DFT results

| formula | space group | system | theory | result |
|---|---|---|---|---|
| Sc5AlN6 | C2/m | +1% uniaxial strain along [100], other dimensions held | MACE-MPA-0 (machine-learned potential) | energy relative to the unstrained structure 1.364 meV per atom; uniaxial normal stress (compression negative) 3.908 GPa |
| cubic perovskite TiSrO3 | - | -4.5% uniaxial strain along [111] | r²SCAN | energy relative to the unstrained structure 24.75 meV per atom; uniaxial normal stress (compression negative) -14.62 GPa |
| trigonal Te | P3121 | +3% uniaxial strain along [1-100], other dimensions held | PBE+D3(BJ) | energy relative to the unstrained structure 4.282 meV per atom; uniaxial normal stress (compression negative) 1.371 GPa |
| Zn7MgO8 | C2/m | +1% biaxial strain in the (001) plane, other dimensions held | GGA-PBEsol | energy relative to the unstrained structure 2.179 meV per atom; mean in-plane stress σ∥ (positive = tensile) 3.909 GPa |